DFT results

## MnAuO3 [P21/m]
r2SCAN+U results
maximum phonon frequency: 766 cm-1
⟨ωph⟩: 372 cm-1
Debye temperature from the mean phonon frequency: 715 K
maximum phonon gap width Δω_max: 25 cm-1
vibrational energy at 0 K: 69.3 meV/atom
mass-specific isochoric heat capacity at 298 K: 0.310 J g⁻¹ K⁻¹